* KNaV4O9·2H2O (C2/c): r2SCAN+U number of 3p electrons per potassium atom in filled states 6.0, occupied K 3p band center relative to the valence band maximum -12.40 eV, number of 3d electrons per vanadium atom in filled states 3.0, occupied V 3d band center relative to the valence band maximum -3.46 eV, number of 2p electrons per oxygen atom in filled states 4.9, occupied O 2p band center relative to the valence band maximum -4.02 eV
* BiMo₂O₇(O₃) (#11): r2SCAN+rVV10 electron effective mass at 2° from [101] 9.6 m_e, electron effective mass at 3° from [10−1] 30 m_e, electron effective mass along b 32 m_e
* TiCuSi (#189): r²SCAN total magnetic moment per atom 0.00 μB/atom
* TaRuRhCu (F-43m): r²SCAN bare plasma frequency ωpl 4.67 eV, root mean square (RMS) electron velocity on the Fermi surface 3.40 ×10⁵ m/s, ρλ 9.21 ×10⁻¹⁶ Ω m²
* Li2SrAu2Sb2 (R-3m): r²SCAN first-neighbor distance r(Au–Sb) 2.71 Å, first-neighbor distance r(Li–Sb) 2.88 Å, first-neighbor distance r(Sr–Sb) 3.46 Å
* ordered Cs₁.₅Rb₀.₅MoS₄ (#164): r2SCAN+rVV10 shifted to the HSE06 gap computed excess of the optical onset over the energy gap 0.17 eV, energy at which direct absorption first reaches 10 per micrometre 2.84 eV, direct optical absorption coefficient α at λ = 589 nm 0.00 per μm, photovoltaic efficiency limit of a 0.5 μm film from direct optical transitions 7.5 %
* ScZnAlSn (#47): r²SCAN unscreened intraband plasma energy 6.05 eV, minimum Drude plasma frequency over polarization directions 5.90 eV, energy of the lowest-lying plasmon 14.55 eV, solar absorptivity of the opaque material 37 %, visible light transmittance of a 10 nm film 13 %, width of the photon-energy range with hyperbolic dispersion 0.00 eV
* LaAgZn (#44): r²SCAN number of 5d electrons per lanthanum atom in filled states 2.6, DOS-weighted average of E − EF over occupied La 5d states -1.90 eV, number of 4f electrons per lanthanum atom in filled states 0.2, DOS-weighted average of E − EF over occupied La 4f states -1.36 eV, number of 4d electrons per silver atom in filled states 9.7, DOS-weighted average of E − EF over occupied Ag 4d states -5.17 eV